DFT results

When Ti4W5 (P-3m1) (+1% biaxial strain in the (10-10) plane) is calculated with HSE, the average DOS within approximately ±0.2 eV of the Fermi level is 0.918 states/eV per atom, the energy difference ΔE with respect to the unstrained lattice is 2.863 meV/atom and the average in-plane stress (tensile positive) is 2.908 GPa.

We ran GGA-PBEsol on CGeHfNb (P-3m1) (biaxially strained by +2.4% in the (11-20) plane) and found that its average DOS within approximately ±0.2 eV of the Fermi level is 0.378 states/eV per atom, its energy difference ΔE with respect to the unstrained lattice is 16.22 meV/atom and its average in-plane stress (tensile positive) is 7.498 GPa.